Simulation summary

* one Rh atom on free-standing graphene with a divacancy whose 4 rim atoms are replaced by N and O in turn, where it lands: r²SCAN+rVV10 (remark: this method missed its lab check) out-of-plane distance from the centre plane of the sheet 1.13 Å
* Mo (space group Im-3m), In_Mo at the 1/2⟨111⟩ edge dislocation, dislocation with b = 1/2⟨111⟩ lying along ⟨112⟩ in the (110) slip plane, defect–image distance 7.7 Å along the line: PBEsol (remark: the same calculation in r2SCAN missed its lab check in other metals) E_b to the dislocation, positive if attractive 1.09 eV
* amorphous phase of In-Ga-Zn-O with 2:1:1 cation stoichiometry, O atom (neighbours Ga at 1.97 Å (which has 4 O), Ga at 1.99 Å (4 O), Zn at 2.11 Å (4 O), In at 2.30 Å (6 O); 2.21 Å from the defect) at an O vacancy (charge +2; the missing O was bonded to 1 In, 1 Ga and 1 Zn; nearest metals Ga at 2.1 Å, Zn at 2.1 Å, In at 2.3 Å, In at 3.7 Å and In at 3.8 Å): HSE06 on r²SCAN geometries (remark: such values missed their lab check; a learned potential made the glass) ¹⁷O quadrupolar coupling constant C_Q -4.10 MHz, asymmetry parameter η of the electric field gradient tensor 0.72
* CF3CHO(a) → CF3CO(a) + H(a) on the Ir(111) facet: rev-vdW-DF2 (remark: the saddle is mainly another motion than the bond's breaking) C-H bond length in the transition state (breaking bond) 1.20 Å, absolute value of the transition-state imaginary frequency, frozen slab 29 1/cm, net QTAIM charge on the adsorbate in the transition state -0.52 e, zero-point energy correction to the forward activation energy -0.07 eV
* reaction Ni(EtCp)* + H* → Ni* + EtCpH* on Ni-terminated δ-Ni2Si(100) (axes b < a < c), EtCpH: 1-ethylcyclopentadiene: rev-vdW-DF2 (remark: the saddle is only one stage's, and another may be higher; DFT didn't follow the whole path) Ni-C bond length in the transition state (breaking bond) 1.98 Å, transition-state C–H distance for the bond being formed 1.65 Å, absolute value of the transition-state imaginary frequency, frozen slab 734 1/cm, net QTAIM charge on the adsorbate in the transition state -0.32 e, zero-point energy correction to the forward activation energy 0.02 eV
* gas-phase dissociative electron attachment e⁻ + S(OH)(OiPr) → S(OiPr) + OH⁻: PBE0-D3(BJ)//ωB97X-D3(BJ) (remark: not checked against measurements) minimum energy thermochemically required for the reaction at 0 K 1.43 eV
* CdHf2 (space group I4/mmm), after r2SCAN structural relaxation: LAK + Boltzmann transport with a constant mean free path (remark: not checked against measurements) three-axis average of the transverse orbital MR at a field-mean free path product of 100 T nm 1.9 %, three-axis average of the transverse orbital MR at a field-mean free path product of 1000 T nm 69 %, longitudinal orbital magnetoresistance Δρ/ρ at Bℓ = 100 T nm, averaged over three axes 0.98 %, longitudinal orbital magnetoresistance Δρ/ρ at Bℓ = 1000 T nm, averaged over three axes 16 %
* the reaction 3 Ir(Me-amd)(CO)2(g) + 5 SiH4(g) → Ir3Si5(s) + 3 CH3CHNCH3(g) + 3 HCN(g) + 6 CO(g) + 23/2 H2(g), Me-amd: N,N'-dimethylacetamidinate: ωB97M-V with measured sublimation enthalpies and rev-vdW-DF2's formation energy of the solid (remark: this method missed its lab check) ΔH_r at 298 K 0.35 eV